Simulation summary

| formula | system | theory | remark | stable charge across the gap of β-Ga2O3 [e] |
|---|---|---|---|---|
| O vacancy near the amorphous Al2O3/β-Ga2O3(-201) interface | z = 3.7 Å into a-Al2O3 (z = 0 at interface 1), bonding neighbors: 3 Al | r²SCAN | one site in one model; shallow levels aren't counted; a lower structure may be missing | 2 |